DFT results

compound; system; method; remark; result
amorphous Al2O3 with 7.2 OH per nm²; "reaction O-H* + MoCl5 → O-MoCl4* + HCl at a full inhibitor layer of trichloro(propyl)silane (bound by Si(nPr)Cl3 + H* → SiC3H7Cl2* + HCl; 2.7 per nm²), less one molecule per cell,, 1.11 nm² cell, gas at 10 Pa"; transition-state theory on rev-vdW-DF2//r²SCAN+rVV10; "not checked against measurements; one patch of a glass that a learned potential made; the slab has a lower form; with estimated vibrations"; "Arrhenius parameter Ea for the rate constant from the adsorbed state at 400 °C 1.06 eV; lg(k/s⁻¹) for the reaction starting from the adsorbed state, 400 °C 5.3; log10(k_−1/s⁻¹) for the reverse step at 400 °C 9.7; log10 of the probability of reaction per gas-surface collision at 400 °C -4.5"
gaseous tantalum pentaiodide (TaI5); Ta atom (bonded to 5 I), in the isolated-molecule limit; PBEsol ΔSCF on r²SCAN+rVV10 geometries; "its lab check passed, but lacked some of these elements; its calibration, in a metal, may not carry over; less sure for a transition metal in a compound"; Ta 4f7/2 ionization potential (IP, relative to vacuum, aligned to one experimental line) 31.78 eV
atomic F on the Al/Co-terminated CoAl(110) surface; 1.5 F atoms/nm², most stable site; rev-vdW-DF2; this method missed its lab check on pure metals; adsorption energy (F taken from gaseous HF minus ½ H2, negative if exothermic) -0.91 eV
the gas-phase dissociative electron attachment e⁻ + MoO2Cl2(OH2) → MoOCl2(OH2)⁻ (as loosely held pieces) + O; -; r²SCAN-D4//ωB97X-D3(BJ); not checked against measurements; thermochemical threshold at 0 K 4.45 eV
electron-attachment-induced fragmentation of vapor-phase PO₂H into P(O)H⁻ and neutral O; -; B2GP-PLYP-D3(BJ)//ωB97X-D3(BJ); not checked against measurements; thermochemical threshold at 0 K 4.74 eV
SrTiO₃ (perovskite); (110) film at +3% biaxial strain, space group Cc, pseudocubic axes a ≤ b; PBEsol; "not checked against measurements; omits the quantum motion that keeps real SrTiO3 non-polar"; "mean polar displacement Δ_Ti along a 0.091 Å; polar displacement parallel to b averaged over titanium sites 0.091 Å; average c-axis polar displacement of titanium atoms 0.140 Å"
H_i in a-In-Ga-Zn-O (In:Ga:Zn = 3:2:1); number of atoms: 174, sample index: 3; DD-PBE0 + transition-state theory with r²SCAN prefactors; "a learned potential made the glass; the activation energy is too high, to judge by measurements"; "log10 of the defect diffusion coefficient in cm²/s for charge state +1 at 100 °C -20.2; log10 of the defect diffusion coefficient in cm²/s for charge state +1 at 200 °C -16.0; log10 of the defect diffusion coefficient in cm²/s for charge state +1 at 300 °C -13.2; log10 of the defect diffusion coefficient in cm²/s for charge state +1 at 400 °C -11.2"
electron-attachment-induced fragmentation of vapor-phase SiCl(NH₂)₃ into Si(NH₂)₃⁻ and neutral Cl; -; CCSD(T)//ωB97X-D3(BJ); not checked against measurements; thermochemical threshold at 0 K 4.31 eV
clean (010) face of orthorhombic NiSi (Pnma, shortest axis b); "surface Si atom (bonded to 4 Ni and Si, and to Mo of the adsorbate; level with the adsorbate-free surface's top heavy atom) beside reacted Mo(CO)6 (split into C5MoO5 (on Ni and Si) and CO (on Ni)), at a coverage of 0.89/nm²"; RPBE ΔSCF on r²SCAN+rVV10 geometries; "its lab check passed, but had no case like this; the thin slab distorts; the surface is metastable, as it has a lower form; other products may be lower"; "Si 2p3/2 XPS peak position on a Fermi-referenced binding-energy scale calibrated with one measured line 99.44 eV; Si 2p3/2 CLS relative to the substrate component -0.23 eV"
the reaction Ti(N(CH3)2)2NCl* → Ti(N(CH3)2)2N* + Cl* on N/Ti-terminated TiN(100); -; RPBE//rev-vdW-DF2; -; forward activation barrier from the adsorbed reactant 0.68 eV
polar orthorhombic (Pca21) HfO2 with Y on 6.25% of the cation sites and compensating vacancies on 1.56% of the O sites; (001) film at -2% biaxial strain, one quasi-random Hf30Y2O63 cell, single domain, axis 1 the long one and 3 along the polarization as counted from fluorite; r²SCAN; not checked against measurements; "piezoelectric constant e33 -0.66 C/m²; piezoelectric constant e31 -0.79 C/m²; piezoelectric constant e32 -1.39 C/m²; piezoelectric constant e15 -0.02 C/m²; piezoelectric constant e24 0.74 C/m²"
2×1 reconstruction of the clean Si(001) surface; "reaction SiH2Br2(g) → SiH2Br* + Br* (dissociative adsorption; the two halves go to the two atoms of one dimer) at whichever two nearby dimer atoms give the lowest path (bare Si and bare Si), 2.36 nm² supercell"; RPBE//r²SCAN+rVV10; r2SCAN+rVV10 missed its lab check on barriers; "Ea from the adsorbed state 0.05 eV; ΔE‡ measured from the infinitely separated reactants 0.06 eV; barrier for the reverse reaction 1.69 eV"
Ir(111) surface with a 1/4 ML (2×2) oxygen overlayer in fcc hollow sites; "Co atom (in C10H10Co2O4; bonded to 5 C and Co) of reacted dicobalt hexacarbonyl tert-butylacetylene (split into C10H10Co2O4 (on Ir), CO (on Ir and O) and CO2 (with O from the slab, with no bond to the surface)), at a coverage of 0.98/nm²"; PBEsol ΔSCF on r²SCAN+rVV10 geometries; "its lab check passed, but had no case like this; its calibration, in a metal, may not carry over; other products may be lower; less sure for a transition metal in a compound"; Co 2p3/2 XPS peak position on a Fermi-referenced binding-energy scale calibrated with one measured line 779.05 eV
a-InGaZnO (In:Ga:Zn = 1:3:6); "Zn atom (neighbours O at 1.95, 1.99, 2.09, 2.13 and 2.43 Å; nearest metal Zn at 2.95 Å; 2.4 Å from the defect) at interstitial H (charge 0; as H on metal; nearest metals Zn at 1.8 Å, Zn at 2.4 Å, Ga at 2.7 Å, Ga at 2.8 Å and In at 3.3 Å)"; r²SCAN; "a learned potential made the glass; the structure isn't a minimum in HSE06; this form is never the stable one in HSE06"; "s contribution to the local spin moment in the PAW sphere -0.003 electrons; atomic p spin population (PAW sphere) -0.002 electrons; spin-up minus spin-down d occupation in the atom's PAW sphere 0.005 electrons"
Zn at the coincidence interface of Cu(111) with bcc Ta(110); one solute atom per 0.78 nm², matched at 14:10 surface cells, rotated by 10.2°, Ta strained by 3.1% and -2.7%; PBEsol; "the same calculation in r2SCAN missed its lab check; an idealized interface, with no sites tried inside the Ta; the conductor would break within itself first"; Δ(2γ_int) per solute atom in the Rice-Wang model, solute on the Cu fracture surface (negative = embrittling) -0.17 eV
RuCp adsorbed on Ru(0001) precovered with 3.9 N per nm²; supercell area of 1.02 nm²; r²SCAN+rVV10//rev-vdW-DF2; "the same calculation in rev-vdW-DF2 missed its lab check on clean surfaces; the search may have missed a lower arrangement of the layer"; "formation energy E_f with respect to solid ruthenium and gaseous CH₄ and H₂ 5.52 eV; adsorption energy penalty vs. the clean surface (positive = weaker binding) 0.07 eV"
pair of neutral Ru and Pb atoms in vacuum; ΔE = E_pair − ΣE_atom, lowest electronic state identified; scalar-relativistic CCSD(T); not checked against measurements; "potential energy of interaction with the atoms 0.5 Å apart 4074.9 eV; potential energy of interaction with the atoms 0.6 Å apart 2262.6 eV; potential energy of interaction with the atoms 0.7 Å apart 1311.2 eV; potential energy of interaction with the atoms 0.8 Å apart 774.6 eV; potential energy of interaction with the atoms 0.9 Å apart 473.7 eV; potential energy of interaction with the atoms 1 Å apart 300.7 eV"
polar orthorhombic (space group No. 29) ZrO₂ co-substituted with La (3.12% of cation sites) and Gd (3.12% of cation sites) plus compensating O-site vacancies (1.56% of O sites); 0 GPa, Zr₃₀LaGdO₆₃ quasirandom supercell, single configuration, single domain, 1-axis on the long axis, 3-axis on the polarization vector as defined from cubic fluorite; LDA; not checked against measurements; "stiffness matrix element C11 378 GPa; stiffness matrix element C22 362 GPa; stiffness matrix element C33 351 GPa; stiffness matrix element C23 122 GPa; stiffness matrix element C13 124 GPa; stiffness matrix element C12 156 GPa"
Ta in place of one Rh atom 0.7 Å below the stepped Rh(211) surface; -; r²SCAN+rVV10 on rescaled rev-vdW-DF2 geometries; "the same calculation in rev-vdW-DF2 missed its lab check on pure metals; the slab may have a lower magnetic state"; "substitutional energy of Ta at the Rh site (μ_Ta and μ_Rh from the pure solids) -2.09 eV; energy of the impurity at this site relative to the same kind of site 4.5 Å deep (negative means more stable here) -0.14 eV"
α-cristobalite SiO₂(101) with a surface F concentration of 4.9 × 10¹⁴ atoms/cm²; "etch step (*O)2SiF2 + CF4(g) → (*O)SiF3 + *OCF3 (CF4 breaking the Si-O back bond; once the site has reacted with 1 HF), cell area 1.63 nm²"; transition-state theory on HSE06-D3(BJ)//r²SCAN+rVV10; r2SCAN+rVV10 missed its lab check on barriers; "base-10 logarithm of the reaction rate in s⁻¹ per unoccupied site, starting from the gaseous reactant at 1 Torr and 25 °C -58.2; base-10 logarithm of the reaction rate in s⁻¹ per unoccupied site, starting from the gaseous reactant at 1 Torr and 250 °C -32.5; base-10 logarithm of the reaction rate in s⁻¹ per unoccupied site, starting from the gaseous reactant at 1 Torr and 600 °C -18.7; log₁₀[k(25 °C)/s⁻¹] for reaction from the adsorbed complex -49.6"
gaseous H2Se; name: hydrogen selenide; binary-encounter-Bethe (BEB) theory on Hartree-Fock orbitals with an ωB97M-V threshold; not checked against measurements; "total electron impact ionisation cross-section at 10 eV 0.0507 Å²; total electron impact ionisation cross-section at 12 eV 0.476 Å²; total electron impact ionisation cross-section at 15 eV 1.23 Å²; total electron impact ionisation cross-section at 20 eV 2.60 Å²; total electron impact ionisation cross-section at 30 eV 4.15 Å²; total electron impact ionisation cross-section at 50 eV 5.09 Å²"
gas-phase dissociation Zn(MeCp)2⁻ (rearranged) → Zn(MeCp)⁻ (rearranged) + MeCp; -; ωB97M-V//ωB97X-D3(BJ); not checked against measurements; ΔE_diss(0 K) 1.06 eV
gaseous AlCl(NEt2)⁺; singlet, cation of: chloro(diethylamido)aluminium; ωB97X-D3(BJ); -; "Hirshfeld charge q(Al) 0.73 e; Hirshfeld charge q(Cl) -0.07 e; Hirshfeld charge on the NEt2 ligand 0.33 e"
wurtzite AlN with Be on 18.8% of the cation sites and compensating vacancies on 6.25% of the N sites; stress-free, one quasi-random Al39Be9N45 cell, single domain; HSE06; the same calculation in r2SCAN+rVV10 missed its lab check; "d33 5.8 pm/V; d31 -2.3 pm/V; d15 -2.3 pm/V; d33,f piezo coefficient of a clamped thin film (c-axis direction) 4.29 pm/V"
gas-phase reaction Si(SiH3)(OMe)3 → Si(OMe)3 + SiH3; -; r²SCAN-D4//PBE0-D3(BJ); -; bond-breaking enthalpy at 298 K 307.1 kJ/mol
amorphous InGaZnO₄ with a low mass density of 5.53 g cm⁻³; "H atom (neighbours In at 2.11 Å (which has 5 O); nearest O at 1.98 and 2.65 Å) at interstitial H (charge 0; as H on metal; nearest metals In at 2.1 Å, In at 2.7 Å, In at 2.8 Å, Zn at 3.0 Å and In at 3.4 Å)"; HSE06 on r²SCAN geometries; "a learned potential made the glass; this form is never the stable one in HSE06"; "¹H Fermi contact hyperfine coupling 970 MHz; ¹H hyperfine coupling tensor principal component (smallest in magnitude) 965 MHz; ¹H hyperfine interaction along the principal axis of second-strongest coupling 969 MHz; ¹H hyperfine interaction along the principal axis of strongest coupling 975 MHz"
gaseous AlH2(NEtMe2)⁺; singlet, cation of: (ethyldimethylamine)dihydridoaluminium; ωB97X-D3(BJ); -; "Hirshfeld charge q(Al) 0.58 e; Hirshfeld charge on each terminal H atom bonded to the central Al -0.12 e; Hirshfeld charge on the ethyldimethylamine ligand 0.67 e"
bare Ge(100), with buckled dimers (p(2×2)) versus amorphous SiO2 with 4.1 OH per nm²; initial uptake of SiH3Cl with no inhibitor, precursor at 10 Pa; transition-state theory on HSE06-D3(BJ)//r²SCAN+rVV10 (no better than guessing on published processes); "r2SCAN+rVV10 missed its lab check on sticking probabilities; first steps on ideal surfaces, not a film's selectivity; one patch of a glass that a learned potential made; the limits are for a further step that takes 1 s or no time; the slab has a lower form; this approach missed its lab check on selectivity"; "lower bound for the base-10 logarithm of the ratio of uptake rates on clean, unterminated Ge versus SiO₂ at 400 °C 4.3; lower bound for the base-10 logarithm of the ratio of uptake rates on clean, unterminated Ge versus SiO₂ at 500 °C 2.4; lower bound for the base-10 logarithm of the ratio of uptake rates on clean, unterminated Ge versus SiO₂ at 600 °C 0.9; upper limit at 400 °C of log10(uptake rate on bare Ge / uptake rate on SiO₂) 6.0; upper limit at 500 °C of log10(uptake rate on bare Ge / uptake rate on SiO₂) 5.2; upper limit at 600 °C of log10(uptake rate on bare Ge / uptake rate on SiO₂) 4.6"
a single Mo adatom on Ta(110) with Al in a quarter of its top layer; -; transition-state theory on RPBE with r²SCAN+rVV10's prefactor; "not checked against measurements; the added element's arrangement is assumed"; "hopping rate per path in the easiest direction at 25 °C 2.8e-09 s⁻¹; hopping rate per path in the easiest direction at 100 °C 5.6e-05 s⁻¹; hopping rate per path in the easiest direction at 250 °C 4.4 s⁻¹; hopping rate per path in the easiest direction at 400 °C 2300 s⁻¹"
amorphous In-Ga mixed oxide with a molar In-to-Ga ratio of 1:2; "O atom (bonded to 3 Ga; 3.04 Å from the defect) at an O vacancy (charge +2; the missing O was bonded to 1 In and 2 Ga; nearest metals Ga at 1.7 Å, Ga at 1.9 Å, In at 2.2 Å, In at 3.2 Å and Ga at 3.5 Å)"; r²SCAN; "such values missed their lab check; a learned potential made the glass"; "¹⁷O QCC (C_Q) 5.64 MHz; η (EFG) 0.29"
(-111) facet of monoclinic HfO₂ hydroxylated to 2.3 terminal and 2.3 bridging OH sites per nm²; "band of the bend of OH bonded to two Hf (the 3rd highest in wavenumber of 4 such; one mode per cell) at the reacting site after the step O-H* + WF6 → O-WF5* + HF, 1.3 nm² surface cell"; r²SCAN+rVV10; "such values missed their lab check in r2SCAN+rVV10; the product may have lower forms; less sure, as it couples to atoms that were held"; "band position (harmonic approximation) 725 cm-1; harmonic vibrational frequency upon H-to-D isotopic substitution 539 cm-1"
a-InGaZnO (In:Ga:Zn = 1:3:2); "O atom (bonded to 3 Ga; 2.57 Å from the defect) at an O vacancy holding two H (charge 0; as two H on metals; the missing O was bonded to 2 Ga and 1 Zn; nearest metals Ga at 1.9 Å, Ga at 2.0 Å, Zn at 2.2 Å, Ga at 3.1 Å and Ga at 3.2 Å)"; LAK on r²SCAN geometries; "such values missed their lab check; a learned potential made the glass"; ¹⁷O QCC (C_Q) 5.04 MHz